Q: What does rev-vdW-DF2 give for gaseous Zn2(C11H17)2 (C11H17 has SMILES CCc1c(C)c(C)[c-](C)c1C) (from the crystal with space group P-1, 2 formula units per primitive cell)?
A: The molecular dipole moment is 0.27 D, the ⟨Zn–C⟩ is 2.279 angstrom and the mean Zn-Zn bond length is 2.270 Å.